## Hf2TaSSe5 (P3m1, #156), neutral sulfur-on-selenium antisite (site 5 of 5), simulation box of 36 atoms
r²SCAN+D3(BJ) results
density of states within about 0.4 eV of the Fermi level: 0.256 states/eV per atom